crystal & space group & case & method & remark & defect formation energy [eV] \\
\hline
Ca3TaO6 & R-3 & neutral O vacancy (site 2 of 2), 40-atom cell, from the pure elements & BEEF-vdW & doubtful: it includes the strain energy of another functional's geometry & -0.5 \\
Co3 Cu1 Nb2 & R$\bar{3}$m & neutral Co vacancy, pure-element reservoirs, 24-atom supercell & PBEsol & - & 2.1 \\
Cs2 Ge2 Hg3 S8 & P$\bar{1}$ & neutral H at an interstitial site, pure-element reservoirs, 30-atom supercell & AM05 & doubtful: it includes the strain energy of another functional's geometry & 1.2 \\
Al1 Ga6 La1 & P4/mmm & neutral Al vacancy, pure-element reservoirs, 32-atom supercell & r²SCAN & - & 0.3 \\